- Mg2Cd2Te3I2 (#119), gap: HSE06, wavelength: 201, period: 104, width: 31, height: 156: r²SCAN with the gap of HSE06, with independent particles film's refractive index n at 201 nm 2.21, film's extinction coefficient k at 201 nm 1.61
- Ba4HfTi3O12 (#107): r²SCAN with the gap of HSE06, with independent particles film's extinction coefficient k at 532 nm 0.00, film's refractive index n at 532 nm 2.26
- MgAl3As3Te (#31): DFT (r2SCAN) bulk modulus 61 GPa
- HfTeS (#12), temperature: 300, bands: hse06, doping: 20: Boltzmann transport with scattering in proportion to the density of states (r²SCAN's bands fitted to HSE06's, with spin-orbit coupling) Seebeck coefficient with 10²⁰ electrons per cm³ at 300 K, with scattering in proportion to the density of states 48 μV/K, Seebeck coefficient with 10²⁰ holes per cm³ at 300 K, with scattering in proportion to the density of states 42 μV/K
- Zn2TeSe (#122): HSE06+D3 calculated least direct gap 2.37 eV, calculated band gap with spin-orbit coupling 2.16 eV, density 5.66 g/cm³, energy above competing phases 13 meV/atom [experimental value: ZnSe0.5Te0.5 (alloy, F-43m): band gap = 2.3 eV, band gap = 2.12 eV]
- Sc3ZrN4 (#65), spin-orbit: if heavy: phonons alone in r²SCAN, at 300 K phonon-limited resistivity at 300 K in r2SCAN, with any correction for spin-orbit coupling 11.16 μΩ cm, mean free path of electrons at 300 K in r2SCAN, with any correction for spin-orbit coupling 15.9 nm
- Si19As4 (#156): r²SCANh volume 20.6 Å³ per atom
- lutetium tritelluride (#63): r²SCAN+D4 shear modulus 23 GPa, Young's modulus 59 GPa
- Ti3Po2O10 (Pbcn): hybrid DFT (HSE06) electronic permittivity 6.34, lowest optical vibration at Γ 29 cm⁻¹, highest vibration at Γ, with the longitudinal shift 874 cm⁻¹
- CeBi6O12(1 -1 0) (#1): DFT (r2SCAN) surface energy 0.37 J/m²
- Na2CuOsO6 (#87): r²SCAN+U energy of formation -1.30 eV per atom
- HfSnO4 (#65), temperature: 300, grain: 20, mass of: Sn, mass: 178.5: Boltzmann equation in PET-MAD, on a structure that the potential relaxed and DFT didn't, with Sn's mass set to 178.5 share of the lattice thermal conductivity that is tunnelling between modes at 300 K by the Boltzmann equation in a learned potential, with one element's mass changed 1.00 %, share of the heat-carrying phonons' scattering that is by four-phonon collisions at 300 K by the Boltzmann equation in a learned potential, with one element's mass changed 4.0 %, free path beyond which half of the heat is carried at 300 K by the Boltzmann equation in a learned potential, with one element's mass changed 67.0 nm, lattice thermal conductivity along a at 300 K by the Boltzmann equation in a learned potential, with one element's mass changed 26.67 W/(m K), lattice thermal conductivity along b at 300 K by the Boltzmann equation in a learned potential, with one element's mass changed 27.06 W/(m K), lattice thermal conductivity along c at 300 K by the Boltzmann equation in a learned potential, with one element's mass changed 43.78 W/(m K)
- TiWRe2(01-15) (#166): DFT (r2SCAN) work function 4.39 eV
- Hg2Zn3Se5 (#4): r²SCAN+rVV10 shear modulus 21 GPa, Young's modulus 57 GPa
- rock-salt lead(II) selenide (#225): DFT (r2SCAN) electronic permittivity by r2SCAN 17.08 [experimental value: electronic permittivity = 22.9 (298 K)]
- BeGeN2 (#26), temperature: 300: DFT (r2SCAN) lattice thermal conductivity in its best direction at 300 K by the Boltzmann equation in r2SCAN 127.69 W/(m K), mean lattice thermal conductivity with one isotope of each element at 300 K by the Boltzmann equation in r2SCAN 109.07 W/(m K), share of the heat-carrying phonons' scattering that is by four-phonon collisions at 300 K by the Boltzmann equation in r2SCAN 1.5 %, free path beyond which half of the heat is carried at 300 K by the Boltzmann equation in r2SCAN 196.1 nm, lattice thermal conductivity along a at 300 K by the Boltzmann equation in r2SCAN 127.69 W/(m K), lattice thermal conductivity along b at 300 K by the Boltzmann equation in r2SCAN 65.21 W/(m K)
- CuTa2O6 (Pbcn): DFT (r2SCAN) density 8.60 g/cm³, energy above competing phases 45 meV/atom, cohesive energy 6.62 eV/atom
- SbAsTe2Se(11-20) (#160): r²SCAN+rVV10 surface energy 0.47 J/m²
- MgCuAs (#120), temperature: 600, bands: hse06, doping: 21: Boltzmann transport at a constant relaxation time (r²SCAN's bands fitted to HSE06's, with spin-orbit coupling) Seebeck coefficient with 10²¹ electrons per cm³ at 600 K from the bands alone -69 μV/K, conductivity mass with 10²¹ electrons per cm³ at 600 K 0.54 mₑ, complexity factor with 10²¹ electrons per cm³ at 600 K 3.3, peak power factor with electrons at 600 K for 10 fs 12.1 μW/(cm K²), peak power factor with electrons at 600 K for 10 fs along the best axis 15.4 μW/(cm K²), ratio of the best axis's peak power factor with electrons at 600 K to the worst axis's at that doping 1.4
- h-HfRuP: DFT (PBEsol) energy of formation -1.14 eV per atom
- NaCa2Ni2V2O8(AsO4) (#14), temperature: 300: Boltzmann equation in r²SCAN+U mean width of the phonons, as a share of their frequency, in r2SCAN+U at 300 K 3.5 %, share of the lattice thermal conductivity that is tunnelling between modes in r2SCAN+U at 300 K 44 %
- HgCdS2 (#122), temperature: 300, grain: 50, mass of: Hg, mass: 112.4: Boltzmann equation in PET-MAD, on a structure that the potential relaxed and DFT didn't, with Hg's mass set to 112.4 share of the lattice thermal conductivity that is tunnelling between modes at 300 K by the Boltzmann equation in a learned potential, with one element's mass changed 16.08 %, share of the heat-carrying phonons' scattering that is by four-phonon collisions at 300 K by the Boltzmann equation in a learned potential, with one element's mass changed 41.5 %, free path beyond which half of the heat is carried at 300 K by the Boltzmann equation in a learned potential, with one element's mass changed 7.1 nm, lattice thermal conductivity along a at 300 K by the Boltzmann equation in a learned potential, with one element's mass changed 1.00 W/(m K), lattice thermal conductivity along b at 300 K by the Boltzmann equation in a learned potential, with one element's mass changed 1.00 W/(m K), lattice thermal conductivity along c at 300 K by the Boltzmann equation in a learned potential, with one element's mass changed 1.11 W/(m K)
- Sc3Al8Ge (#47): DFT (r2SCAN) phonon-limited resistivity at 300 K along the best direction in r2SCAN 11.20 μΩ cm, ratio of the highest to the lowest resistivity by direction in r2SCAN 1.19, phonon-limited resistivity at 77 K by Ziman's formula in r2SCAN 1.27 μΩ cm, rise of the phonon-limited resistivity with temperature at 300 K in r2SCAN 0.393 % per K, Drude lifetime of the electrons at 300 K in r2SCAN 14.5 fs, plasma energy in r2SCAN 5.24 eV
- Bi2CdSe4 (#227): DFT (r2SCAN) calculated least direct gap 1.43 eV